Calculated properties

OFR2 gives the (101) surface plane of tetragonal Ni3 Ti1 Zn2 (P4/mmm) (10.5 Å film) a density of states within about 0.2 eV of the Fermi level of 0.749 states/eV per atom. HSE gives the (10-10) surface of La3IrPd2Sn3 (P-62m) (19.6 Å film) a density of states within about 0.2 eV of the Fermi level of 0.300 states/eV per atom. vdW-DF3-opt1 predicts that the (010) surface plane of monoclinic As2 Ba2 Pt1 (C2/m) (6.4 Å film) has a density of states within about 0.2 eV of the Fermi level of 0.448 states/eV per atom. HISS+SOC predicts that orthorhombic Au4 Cu1 Ga1 (Cmmm) has a density of states within about 0.2 eV of the Fermi level of 0.230 states/eV per atom. r²SCAN predicts that the (10-10) surface plane of hexagonal Ag1 Au2 Ca3 In3 (P-62m) (20.5 Å film) (remark: doubtful) has a density of states within about 0.2 eV of the Fermi level of 0.432 states/eV per atom. SOGGA predicts that the (10-10) surface plane of rhombohedral Al1 Pd1 Y4 Zn2 (R-3m) (7.2 Å film) has a density of states within about 0.2 eV of the Fermi level of 0.934 states/eV per atom. r²SCAN predicts that the (101) surface plane of tetragonal Fe2 Ir3 Zn1 (P4/mmm) (5.2 Å film) has a density of states within about 0.2 eV of the Fermi level of 0.851 states/eV per atom, a spin polarisation near the Fermi level of 10.72 % and a largest spin moment on one atom of 3.152 μB. GGA-PBEsol gives the (110) surface plane of B1 plutonium telluride (10.9 Å film) a density of states within about 0.2 eV of the Fermi level of 4.362 states/eV per atom, a spin polarisation near the Fermi level of 94.80 % and a largest spin moment on one atom of 5.348 μB. LDA gives a (101) film of Ti2Ni (about 14 Å thick ({310} on the underlying cubic axes)) a density of states within about 0.2 eV of the Fermi level of 0.973 states/eV per atom. r²SCAN gives a (11-20) film of KZrTe2 (about 8 Å thick (on the ordered crystal's own axes), with Cs for the outermost K) a density of states within about 0.2 eV of the Fermi level of 0.549 states/eV per atom. GGA-PBEsol gives the (110) surface of MnIr4 (I4/m) (4.2 Å film) (remark: not the ground state) a density of states within about 0.2 eV of the Fermi level of 1.505 states/eV per atom, a spin polarisation near the Fermi level of 8.56 % and a largest spin moment on one atom of 2.774 μB. r²SCAN predicts that tetragonal Ca1 Ga2 Ni2 (I4/mmm) has a density of states within about 0.2 eV of the Fermi level of 0.578 states/eV per atom.